RPBE on rescaled PBEsol geometries gives triangular Rh islands of 10 atoms on the (111) surface of metallic rhodium (Rh) [Fm-3m] (unreconstructed, monolayer-high, unfaulted stacking, 6×6 supercell, one with A-type edges (square microfacets) and the other with B-type edges (triangular microfacets)) (remark: not checked against measurements; includes the corners and the periodic images) a relative energy of the island with A-type edges with respect to the one with B-type edges of 506 meV and an A-step minus B-step island energy, normalised by the perimeter length in interatomic spacings of 37.7 meV.